formula, symmetry, system, method, result
Sc2Cr9IrPt2, Cmcm, -, DFT (PBE), cell volume per atom 14.4 Å³/atom
InGa3Al2N6, Cm, ε_biax = -1.5% in the (001) plane, HSE06@PBE, calculated electronic band gap 2.83 eV